Relaxed structures from a DFT study of a Ga vacancy near the interface of Al2O3 on Ga-terminated GaAs(001)

They can include metastable forms and reference structures, such as a clean host or a free molecule. Learned potentials proposed many of the starting structures, and made any amorphous part.

A periodic cell (Al112As96Ga111H4O190, charge -3), relaxed in HSE06:
513
Lattice="11.3358 11.3358 0 -11.3358 11.3358 0 -0.0466 0.1965 31.2178" pbc="T T T"
Ga -2.658 8.683 0.134
O 1.752 4.107 0.214
Ga 8.665 8.697 0.155
Ga -8.756 8.821 0.223
Ga 2.599 8.804 0.164
Ga -11.199 11.249 0.314
Ga 0.151 11.225 0.278
Ga -3.187 14.1 0.251
Ga 8.176 14.083 0.252
O 1.715 15.417 0.254
Ga 5.809 16.836 0.323
Ga -5.55 16.871 0.284
Ga -6.066 11.805 0.487
Ga 5.265 11.799 0.473
Ga 2.864 2.917 0.957
Ga 2.852 14.231 0.969
As -1.507 4.297 1.368
As 1.271 7.157 1.445
As -1.53 15.636 1.379
As -4.26 7.264 1.483
As 7.064 7.271 1.484
As 1.257 18.494 1.471
As -1.434 10.044 1.719
As 4.099 10.041 1.679
As -7.236 10.057 1.705
As 9.893 10.053 1.739
As 4.372 4.457 1.934
As -9.994 12.681 1.906
As 1.33 12.654 1.9
As -4.374 12.808 1.876
As 6.963 12.799 1.863
As 4.366 15.77 1.943
Ga -2.865 5.737 2.908
Ga -2.881 17.078 2.912
Ga -0.119 2.969 2.985
Ga 2.691 5.847 3.018
Ga -0.032 8.526 3.035
Ga -5.724 8.604 2.993
Ga 5.606 8.606 2.994
Ga -0.125 14.296 2.971
Ga 2.689 17.177 3.023
Ga -0.041 19.867 3.053
Ga -2.883 11.376 3.172
Ga 8.444 11.38 3.188
Ga 2.784 11.334 3.277
Ga -8.551 11.355 3.291
Ga -5.643 14.312 3.318
Ga 5.697 14.297 3.321
As 1.326 4.354 4.439
As -1.479 7.119 4.435
As -7.173 7.223 4.449
As 1.323 15.677 4.431
As -1.492 18.457 4.438
As -1.495 1.563 4.5
As 4.157 7.227 4.453
As -4.332 9.956 4.516
As 6.993 9.958 4.524
As -1.494 12.892 4.493
As -4.2 4.429 4.558
As 1.324 9.914 4.573
As 4.2 12.833 4.597
As -7.135 12.852 4.606
As -4.207 15.771 4.562
As 1.321 21.263 4.576
Ga 2.73 2.951 5.934
Ga -0.066 5.747 5.908
Ga -5.748 5.799 5.888
Ga 5.583 5.802 5.891
Ga -2.89 8.531 5.901
Ga 8.436 8.531 5.905
Ga -0.081 11.427 5.901
Ga 11.254 11.435 5.91
Ga 2.728 14.271 5.92
Ga -0.075 17.075 5.892
Ga -2.866 2.949 5.976
Ga 2.782 8.57 5.98
Ga -5.71 11.411 5.969
Ga 5.617 11.406 5.982
Ga -2.869 14.28 5.964
Ga 2.785 19.91 5.966
As 1.333 1.501 7.348
As 4.182 4.367 7.318
As -1.487 9.99 7.309
As 9.842 9.993 7.308
As 1.333 12.829 7.341
As 4.181 15.69 7.302
As 1.342 18.486 7.331
As -1.455 4.348 7.378
As -4.328 7.167 7.351
As 1.346 7.152 7.358
As 6.997 7.171 7.354
As -7.149 10.005 7.368
As 4.183 10.002 7.383
As -4.301 12.856 7.353
As 7.034 12.855 7.358
As -1.461 15.68 7.366
Ga -2.884 11.413 8.744
Ga 2.759 17.078 8.743
Ga -0.069 2.912 8.794
Ga -2.906 5.748 8.784
Ga 2.781 5.761 8.777
Ga -5.733 8.592 8.783
Ga -0.065 8.6 8.775
Ga 5.599 8.589 8.801
Ga -8.571 11.424 8.781
Ga 2.749 11.415 8.79
Ga 8.448 11.408 8.752
Ga -0.082 14.235 8.777
Ga -5.747 14.273 8.757
Ga 5.584 14.271 8.758
Ga -2.919 17.074 8.769
Ga -0.064 19.93 8.75
As 1.337 15.669 10.145
As 1.363 4.335 10.161
As -1.494 7.181 10.182
As 4.165 7.193 10.21
As -4.301 10.021 10.159
As 1.345 9.998 10.228
As 7.033 10.02 10.174
As -7.149 12.847 10.179
As -1.492 12.81 10.192
As 4.177 12.846 10.169
As 9.846 12.808 10.193
As -4.331 15.666 10.201
As 7.009 15.663 10.2
As -1.499 18.517 10.153
As 4.163 18.495 10.162
As 1.353 21.33 10.201
Ga 2.757 2.927 11.592
Ga -0.024 5.78 11.581
Ga 5.598 5.785 11.62
Ga -2.914 8.606 11.606
Ga 8.435 8.593 11.598
Ga -5.699 11.437 11.59
Ga 5.604 11.422 11.592
Ga 11.284 11.426 11.637
Ga -2.938 14.197 11.62
Ga 2.715 14.242 11.565
Ga 8.406 14.203 11.625
Ga -0.088 17.083 11.558
Ga 5.581 17.107 11.602
Ga 2.76 19.881 11.632
Ga 2.759 8.586 11.707
Ga -0.083 11.418 11.66
As -1.434 4.301 12.923
As 4.121 15.665 12.943
As 1.368 1.522 13.037
As 4.134 4.373 12.977
As -4.375 7.229 13.008
As 6.993 7.247 13.022
As -7.073 9.964 12.965
As 4.223 10.059 13.037
As 1.335 12.877 13.035
As -1.501 15.657 12.958
As 1.307 18.445 13.028
As -1.46 21.307 13.031
As 1.331 7.129 13.092
As -1.487 9.958 13.051
As -4.342 12.812 13.101
As 6.973 12.808 13.078
Ga -2.872 5.749 14.227
Ga -8.463 11.396 14.331
Ga -2.948 17.061 14.324
Ga -5.835 14.32 14.411
Ga -0.118 14.292 14.448
Ga 5.435 14.251 14.417
Ga 2.74 17.011 14.442
Ga -0.011 3.019 14.468
Ga 5.529 8.583 14.549
Ga -2.906 11.321 14.503
Ga 2.71 11.404 14.459
Ga 8.444 11.352 14.456
Ga -0.057 19.89 14.488
Ga 2.861 5.784 14.55
Ga -5.769 8.605 14.574
Ga -0.032 8.62 14.552
As 6.961 15.748 15.559
As -9.763 9.917 15.747
As -4.486 15.856 15.748
As -1.527 6.983 15.792
As -7.17 12.818 15.822
As -1.498 12.823 15.839
As 9.883 12.841 15.784
As -1.532 18.379 15.843
As 4.019 18.502 15.849
As 1.61 9.829 15.884
As 1.422 4.303 15.996
As 3.938 7.44 15.953
As 7.103 9.989 16.007
As 4.031 12.944 15.971
As 1.322 15.634 15.955
As -4.243 9.918 16.081
Ga -11.104 11.508 16.938
Ga -3.181 14.227 16.909
Ga 8.196 14.208 16.892
Ga -5.715 5.799 17.048
Ga 0.241 11.456 16.968
Ga 5.788 11.728 17.146
Ga 5.534 6.16 17.184
Ga -5.541 11.671 17.245
Ga 0.127 17.292 17.34
Ga 0.139 5.957 17.366
Ga -3.111 7.973 17.352
Ga -8.776 13.859 17.407
Ga -3.083 19.498 17.37
Ga 2.333 14.038 17.623
Ga 2.678 19.828 17.616
O 0.641 7.61 17.852
O -4.386 13.07 17.905
O 6.952 13.09 17.891
O 0.935 18.974 17.9
O -4.682 7.13 17.953
H 4.991 16.074 18.034
O 6.674 7.49 18.061
O -9.989 12.513 18.122
O 1.223 12.604 18.198
H 5.063 5.372 18.448
O -0.156 21.751 18.416
O -2.658 3.659 18.465
O -0.283 10.472 18.466
O -2.681 14.985 18.501
O 4.806 11.106 18.648
O -7.796 14.715 18.624
O -7.046 8.311 18.651
O -6.583 11.136 18.699
Al -0.231 8.735 18.779
Al -0.134 20.051 18.819
O -1.98 8.082 18.875
O -0.12 16.394 18.942
O -1.827 19.42 18.851
O -0.062 4.985 18.954
O 2.797 15.191 19.031
O -9.064 9.896 19.212
O 4.3 8.166 19.292
Al 3.79 9.844 19.546
O 2.13 10.101 19.459
Al -10.189 11.278 19.503
Al -3.82 13.706 19.518
Al 7.533 13.742 19.502
Al -5.5 7.578 19.556
Al 0.99 11.375 19.618
Al -1.325 3.838 19.691
Al -1.347 15.158 19.714
Al 6.042 7.728 19.795
Al -7.392 9.623 19.808
Al 5.247 12.004 20.083
Al -6.943 14.922 20.093
O -5.002 15.067 20.112
O 6.379 15.079 20.1
Al 4.391 15.315 20.087
Al 1.35 16.052 20.129
Al -6.109 11.904 20.161
O 4.958 17.354 20.23
Al 1.28 4.771 20.286
O 1.953 6.529 20.281
O -4.404 11.986 20.314
O 6.946 12.046 20.318
O -2.236 13.582 20.331
O 9.133 13.606 20.299
O 1.881 17.872 20.309
O 0.337 3.15 20.41
O -3.971 6.882 20.403
O 0.298 14.49 20.379
O -3.777 18.204 20.381
O -5.265 9.251 20.463
Al 3.587 7.095 20.569
Al -2.445 7.702 20.589
O -0.072 8.555 20.583
O 4.37 13.461 20.623
Al -2.298 19.062 20.579
O 0.006 19.905 20.608
O 6.179 9.318 20.654
Al -4.115 5.181 20.818
O 10.92 11.284 20.775
Al -4.114 16.515 20.813
O -2.297 4.875 20.878
O 5.2 6.365 20.865
O -0.466 11.283 20.85
O -6.874 13.321 20.866
O -2.291 16.16 20.924
O 3 4.305 21.045
O -9.46 12.166 20.962
O 4.258 10.922 21.143
O 1.813 12.302 21.06
Al 3.481 17.934 21.051
O -7.516 8.348 21.178
O -2.592 9.359 21.169
O 8.811 9.377 21.174
O -7.107 10.846 21.225
Al -3.983 10.459 21.265
Al 7.395 10.511 21.3
O 3.149 15.956 21.299
Al 0.664 7.118 21.383
Al -1.636 12.446 21.428
Al 9.753 12.454 21.362
Al 0.593 18.367 21.454
Al -0.92 9.773 21.619
Al -0.856 21.143 21.615
Al 0.913 2.133 21.672
O 0.281 5.367 21.666
Al 0.871 13.598 21.75
O 0.34 16.584 21.702
O 3.533 8.385 21.753
Al 3.393 12.447 21.768
Al -7.971 12.364 21.875
O -1.513 7.144 22.099
O -1.371 18.441 22.056
Al -6.328 9.228 22.243
Al 4.978 9.41 22.296
O -2.81 11.569 22.289
O 8.587 11.606 22.266
Al -1.373 5.31 22.406
Al -1.324 16.569 22.423
O -4.575 5.187 22.54
O -4.557 16.501 22.535
O -0.562 1.819 22.635
O -0.604 13.197 22.67
O 2.146 2.646 22.814
Al 3.055 4.393 22.895
O 3.55 6.183 22.945
Al 5.415 6.338 22.915
O -4.895 10.283 22.856
O 6.477 10.446 22.916
O 2.107 14.177 22.877
O 3.534 17.842 22.943
O 1.081 7.708 22.987
O 6.078 7.996 23.012
O 1.071 19.005 23.048
O -5.309 7.842 23.056
Al 2.981 15.837 23.07
O -4.588 13.433 23.239
O -2.299 3.862 23.339
O 6.679 13.453 23.296
O -0.54 21.027 23.346
Al -5.939 6.163 23.353
Al 2.836 7.841 23.448
O -0.575 9.702 23.354
O 3.969 12.216 23.43
O -2.277 15.21 23.385
O -7.331 12.15 23.501
O -6.718 15.089 23.525
Al -4.055 15.122 23.502
Al 7.247 15.13 23.535
O -7.618 9.371 23.617
O 4.638 15.71 23.654
Al -0.626 7.633 23.815
O 3.823 9.484 23.8
Al -3.756 11.726 23.806
Al 7.664 11.722 23.789
Al 2.665 19.225 23.817
Al -0.662 18.952 23.858
Al -1.471 2.461 24.01
O -0.68 5.835 24.029
Al -4.218 8.875 24.091
Al 7.144 8.932 24.09
Al -6.134 13.326 24.075
Al -1.496 13.793 24.073
O -0.689 17.165 24.06
O -9.82 11.994 24.293
O 1.465 12.105 24.284
Al 5.321 12.951 24.283
O 2.109 4.374 24.492
Al 0.363 10.737 24.496
Al -8.222 10.869 24.501
Al 3.062 10.935 24.515
Al 0.411 21.989 24.509
Al 1.576 2.564 24.602
O -3.122 10.202 24.576
O 8.271 10.221 24.6
Al 1.535 13.95 24.643
O 2.039 15.81 24.615
O -2.568 7.819 24.707
O -2.523 19.169 24.679
O 5.317 6.194 24.78
O -2.595 12.752 24.889
O 8.77 12.76 24.867
O -0.146 3.083 24.957
O -0.178 14.436 25.019
O -6.027 6.283 25.11
O -9.551 9.68 25.057
O 1.733 9.854 25.115
O -4.547 15.483 25.133
O -4.946 11.878 25.235
O 6.431 11.852 25.24
O 6.835 15.561 25.177
Al -6.363 15.761 25.247
O 2.384 7.217 25.315
Al -0.435 4.804 25.383
Al 5.02 15.8 25.433
Al -0.471 16.152 25.438
O -0.287 8.187 25.548
Al -1.856 9.4 25.471
O 4.7 14.001 25.53
O 2.343 18.516 25.507
Al -1.835 20.717 25.517
O 6.12 8.938 25.601
O -5.233 8.958 25.634
O -6.597 13.966 25.644
O -0.291 19.518 25.596
O -0.778 10.819 25.821
O -0.715 22.116 25.845
Al 2.295 5.508 25.86
O -7.383 11.336 26.009
O 4.012 11.464 25.956
Al 5.776 7.248 26.116
Al 1.411 8.463 26.111
Al 2.248 16.803 26.063
O -1.908 5.118 26.338
Al 5.645 10.51 26.347
Al -5.688 10.555 26.345
Al 1.354 19.795 26.256
O 2.049 2.273 26.378
Al -5.463 7.342 26.36
Al -3.625 12.527 26.414
Al 7.789 12.5 26.432
O 2.043 13.671 26.407
O -1.966 16.453 26.359
O 3.81 4.939 26.536
Al -2.351 7.122 26.481
Al -2.428 18.429 26.494
Al -7.609 13.017 26.618
Al 3.719 13.113 26.627
Al -3.704 4.584 26.721
O 0.694 5.253 26.67
Al -3.779 15.891 26.665
O 3.765 16.202 26.681
O -4.058 17.808 26.671
O -3.967 6.511 26.831
O 0.617 16.592 26.775
O -2.43 8.924 27.093
O -3.417 14.137 27.076
O 7.931 14.125 27.064
O -2.47 20.24 27.1
O 4.628 7.226 27.474
Al -0.824 11.088 27.549
O -6.707 7.231 27.607
Al 10.541 11.084 27.568
O 6.672 11.497 27.626
O 2.1 8.979 27.708
O -4.684 11.518 27.651
Al 0.886 2.289 27.759
O 4.834 9.841 27.822
O -2.284 12.025 27.84
O 9.073 12.013 27.813
Al 0.858 13.629 27.78
O -5.249 15.866 27.822
O 6.071 15.875 27.806
O 2.1 20.34 27.784
O -6.463 9.823 27.867
O -0.635 3.163 27.981
O -1.364 6.918 27.974
O -10.636 11.884 28.041
O 0.689 11.887 28.002
O -0.658 14.494 28.012
O -1.462 18.238 28.006
Al -0.894 5.185 28.057
Al -0.964 16.503 28.12
Al 4.556 5.536 28.178
O -6.978 13.002 28.245
O 4.371 13.047 28.24
Al 3.764 8.518 28.321
Al 4.526 16.875 28.277
Al -2.298 2.671 28.432
Al -7.562 8.55 28.407
Al -2.319 13.988 28.446
O -0.321 9.712 28.512
O -0.328 21.023 28.513
Al -1.651 8.545 28.738
Al 4.861 11.329 28.728
O -2.681 4.522 28.755
Al -6.448 11.318 28.755
O -2.665 15.842 28.832
Al -1.689 19.88 28.756
Al -9.898 10.349 28.916
Al 1.437 10.333 28.852
O 1.869 2.81 29.124
O 3.135 5.298 29.098
O 1.853 14.156 29.139
O 3.037 11.286 29.24
Al -3.622 11.462 29.214
Al 7.702 11.459 29.209
O 3.073 16.675 29.162
Al -4.357 4.875 29.286
O -8.293 11.262 29.294
Al -4.354 16.216 29.294
O 0.155 5.355 29.537
Al -8.193 13.021 29.535
Al 3.137 13.037 29.527
O 0.115 16.702 29.58
Al 1.765 4.564 29.75
O -5.621 6.045 29.738
O 5.746 6.098 29.703
O -2.904 9.837 29.712
O 8.425 9.846 29.717
Al 1.716 15.901 29.796
O -3.038 13.19 29.906
O 8.313 13.19 29.881
O 3.532 8.438 30.007
O -7.807 8.447 30.084
O -5.306 11.445 30.107
O 6.014 11.454 30.075
H -0.569 0.958 30.407
O -1.535 7.712 30.449
H -0.557 12.285 30.385
O -1.547 19.066 30.472
O 1.209 10.136 30.657
O 1.18 21.478 30.702
O -4.458 15.571 30.925
O 6.922 15.567 30.919
Ga -0.443 6.249 31.095
O -7.409 13.288 31.068
O 3.921 13.284 31.061
Ga -0.475 17.598 31.131
